Within LDA + Kubo-Greenwood on PBEsol geometries, randomly placed Al vacancies in Ni3Al [Pm-3m] (2.9 per 100 lattice sites, or 12% of the Al sites, begun with parallel moments, atoms at rest, averaged over directions) (remark: the extrapolation to zero broadening is over 20% unsure; may be somewhat high, as the method gives the perfect crystal a resistivity too; spin-orbit coupling, which is left out, would probably raise it; any ferromagnetism of this host is weak, and may not be real) is found to have a residual electrical resistivity of the up-spin subband alone (initial moments taken as spin up) of 43 μΩ cm and a residual resistivity ρ_↓ of the spin channel antiparallel to the initial magnetic moments of 37 μΩ cm.